Calculated properties

Hg3Ga3Sb2AsTe3 in Cm; r2SCAN+SOC; computed band gap: 0.0 eV
MnPbO3 in R-3; HSE06 (remark: doubtful: it relaxed to a cell whose proportions differ from the given one's by over 8%); formation energy: -1.5 eV/atom
In3Ga2P4Sb in R3m, +1.6% biaxial strain in the (0001) plane; PBEsol (remark: without LO-TO splitting); highest zone-center phonon: 347 cm-1
SiGe in Amm2; PBEsol; volume: 21 Å³/atom
Ba2RuInO6 in Fm-3m; MACE-MPA-0 (machine-learned potential) (remark: not the ground state); bulk modulus: 131 GPa
Nb-Ir-Cu compound NbIr2Cu in I4/mmm; TM; density of states within about 0.2 eV of the Fermi level: 0.569 states/eV per atom; mean Fermi velocity: 5.041 10⁵ m/s
silver silicide (Ag5Si) in P-62m; PBEsol; density of states within about 0.2 eV of the Fermi level: 0.337 states/eV per atom; Drude plasma energy (mean over directions): 6.840 eV; Drude plasma energy (in the basal plane): 6.455 eV; Drude plasma energy (along c): 7.549 eV; resistivity times mean free path, ρλ (mean over directions): 10.06 10⁻¹⁶ Ω m²; resistivity times mean free path, ρλ (in the basal plane): 10.46 10⁻¹⁶ Ω m²
hafnium vanadium nitride (Hf3VN4) in P-6m2; HSE12s; volume: 11 Å³/atom